We ran mBJ on HfSn2SiO8 in Pmmm and found that its orientationally averaged effective hole mass (harmonic average) is 2.622 m0.